First-principles data

Q: What does rev-vdW-DF2 give for the (110) surface of orthorhombic RhSi [Pnma] (outer planes as cut: Si/Si/Rh/Rh at depths of 0.0/0.4/0.8/0.9 Å, axes: 5.6 × 3.1 × 6.4 Å) (remark: not checked against measurements)?
A: The work function Φ is 4.79 eV.

Task: estimate the ωB97M-V//r2SCAN+rVV10 result for the reaction [C2H3O2]* + Hf(OiPr)4 → OiPr* + [C2H3O2]Hf(OiPr)3 (Hf(OiPr)4 = tetraisopropoxohafnium) at a full inhibitor layer of acetic acid (bound by AcOH + NH2* → C2H3O2* + NH3; 4.3 per nm²) on amorphous Si3N4 with 4.3 NH2 and 4.3 NH per 100 Å² of surface (1.16 nm² supercell) (remark: not checked against measurements; crowded by its periodic images; its edge-sharing tetrahedra may be unusually reactive; one patch of a glass that a learned potential made; the slab has a lower form).
Answer: activation barrier from the adsorbed state 2.24 eV

Q: What does r2SCAN+rVV10 give for Zn-doped wurtzite Al0.67Sc0.33N with 6.25% cation substitution and compensating N vacancies on 2.08% of N sites (fully relaxed, single Al29Sc16Zn3N47 SQS)?
A: The calculated density is 3.505 g/cm³, the effective polar-mode frequency perpendicular to the c-axis is 597 cm^-1 and the ω_eff,∥ of the polar phonons (∥ c) is 479 cm^-1.

Q: What does PBE0-D3(BJ)//ωB97X-D3(BJ) give for the gas-phase dissociative electron attachment e⁻ + tBuSH → CH3C(CH2)(CH3)SH + H⁻ (parent molecule: tert-butanethiol) (remark: not checked against measurements)?
A: The E_th (thermochemical, 0 K) is 3.52 eV.

Task: estimate the rev-vdW-DF2 on r2SCAN+rVV10 geometries result for single magnesium adatom on a suspended pristine graphene membrane (remark: the same calculation in r2SCAN+rVV10 missed its lab check).
Answer: adsorption energy at the most stable site, relative to the isolated atom (positive = bound) 0.15 eV and energy at the penetration transition state, referenced to the free atom 9.90 eV

Q: What does B3LYP-D4/C-PCM give for Si(NH2)3-NHSi(NH2)3 (silicon nitride cluster model) + H2O at the first intermediate of H3PO4-assisted Si-N cleavage in aqueous solution (3 further explicit waters, etchant at 1 mol/L, associative path; at this point: adduct)?
A: The Si(central)–N(leaving) bond length is 1.757 angstrom, the interatomic distance between Si and O in the new bond is 1.891 angstrom and the bond angle between the newly attached and departing groups is 93 degrees.

Task: estimate the HSE06 on r2SCAN geometries result for an In atom (bonded to 5 O; 3.16 Å from the defect) at an O vacancy holding two H (charge +2; as one H on metal and a hydroxyl; the missing O was bonded to 3 In and 1 Ga; nearest metals Ga at 1.9 Å, In at 2.3 Å, In at 2.4 Å, In at 2.6 Å and In at 3.5 Å) in reduced-density amorphous InGaZnO4 (ρ = 5.53 g cm⁻³) (remark: such values missed their lab check, which had only other elements; a learned potential made the glass; includes a lasting rearrangement of the glass).
Answer: ¹¹⁵In NQCC (C_Q) 382 MHz

Task: estimate the r2SCAN + one-dimensional multiphonon theory with HSE06 coupling result for Fe on Hf's site in monoclinic HfO2 [P21/c] (net spin 5 μB at charge +1 and 4 μB at charge 0) (remark: the spin is unsure; one charge would lose its carrier to a band; the host also self-traps holes; from an extrapolated curve; near or past the s-wave limit, so it only shows fast capture; such values missed their lab check badly, and real capture can be far faster).
Answer: direct MPE hole capture cross section at 300 K (initial charge 0) 1.2e-17 cm²

Task: estimate the PBEsol + non-self-consistent spin-orbit coupling on rescaled r2SCAN geometries result for a free-standing 0.8 nm thick (0001) film of MoP [P-6m2] (5 atomic layers, both faces Mo-terminated, with 5.5 N atoms/nm² adsorbed in an ordered layer on the top face, 300 K, current along [1-100]) (remark: not checked against measurements).
Answer: ballistic conductance divided by width (G_b/W) 4.94 G₀/nm, ballistic Landauer conductance per cross-sectional area G/A 0.485 ×10¹⁵ S/m², (G_bal/A)/(G_bal/A)_bulk 0.783 and ratio of electrical conductivity to that of the bulk for a common constant relaxation time 0.293

Q: What does CCSD(T)//PBE0-D3(BJ) give for the gas-phase reaction GeCl3(NEtMe) → GeCl3(NHMe) + C2H4 (remark: not checked against measurements)?
A: The ΔH^‡(298 K), single step is 298.7 kJ/mol.

Task: estimate the HSE06 ΔSCF on r2SCAN+rVV10 geometries result for an S atom (in Cl3HMoS; bonded to H and Mo) of the adsorbed product of the step O-MoCl4* + H2S → O-MoCl3(SH)* + HCl (earlier: MoCl5 binds at O-H and loses Cl as HCl) on α-cristobalite SiO2(101) with 4.9 single silanols per nm² (coverage 0.61 per nm²) (remark: its lab check passed, but had no case like this; the product may have lower forms).
Answer: BE(S 2p3/2) relative to E_vac of the surface prior to adsorption (single-line experimental calibration) 169.11 eV

Task: estimate the r2SCAN-D4/SMD//B3LYP-D4 with no outer waters result for the aqueous conversion of [MoO2F(OH)3]³⁻ (distorted octahedral, doublet) to [MoO3F(OH)]³⁻ (trigonal bipyramidal, doublet) (atom balance closed with H2O(liq)) (remark: not checked against measurements).
Answer: standard Gibbs free energy change at 25 °C 20.4 kJ/mol

Q: What does DD-RSH-CAM + a hydrogenic model with r2SCAN's band mass give for an interstitial Au atom in zinc-blende InAs [F-43m] (remark: a lower state may be missing; spin-orbit coupling matters here, and is left out; less sure for a partly filled d or f shell; this method missed its lab check)?
A: The (+/0) defect level above the top of the valence band is 0.53 eV and the (+/0) defect level below the bottom of the conduction band is 0.00 eV.

Task: estimate the r2SCAN+rVV10//rev-vdW-DF2 result for the reaction Ni(iPr-dad)2(g) + Si2H6(g) → NiSi2(s) + 4 CH3C(CH2)NH2(g) + 2 C2H4(g) + H2(g) (iPr-dad: 1,4-diisopropyl-1,4-diazabutadiene) (remark: this method missed its lab check, putting depositions too far uphill).
Answer: ΔE_elec of reaction 0.37 eV, Gibbs reaction energy at 200 °C, all gases at 1 bar each -3.70 eV, Gibbs reaction energy at 300 °C, all gases at 1 bar each -4.54 eV and Gibbs reaction energy at 400 °C, all gases at 1 bar each -5.37 eV

Q: What does HSE06 at r2SCAN's lattice give for C on Si's site next to interstitial F in diamond cubic Si [Fd-3m] (charge +1, C1 but nearly Cs symmetry, local vibrational mode: the 3rd highest of 4, mainly a stretch of Si-F)?
A: The harmonic frequency calculated in the 64-atom host supercell with one k-point is 580 cm^-1.

Q: What does vdW-DF2 give for pyridine adsorbate on a bare Cu(100) slab (undissociated, 0.99 molecules/nm²) (remark: the same calculation in r2SCAN+rVV10 missed its lab check)?
A: The adsorption energy, defined as E(adsorbate/surface) − E(surface) − E(free adsorbate) is -0.71 eV.